First-principles data

[r2SCAN meta-GGA] Mg₂ZrIr₃ (P2/m), Hf dopant on a Zr site, 1 of 8 replaced: substitution energy E_sub = -0.27 eV
[r2SCAN meta-GGA] Rb₂ReFCl₅ (I4mm): a-axis length = 7.048 Å, cell parameter along the c axis = 9.868 Å
[EV93] anticotunnite Li₂O (001) surface, 14.6 Å thick: electron affinity χ = 1.14 eV
[DFT (PBEsol)] MoFe₃Ir₁₂ (P4/mmm), Ni dopant on an Ir site (site 4 of 5), dopant: Ni, 4.17% (remark: not the ground state): a-axis length = 3.786 Å, cell parameter along the c axis = 15.16 Å, average bond length at the dopant site (12 nearest neighbors) = 2.671 Å, relative change in volume per atom = -0.711 %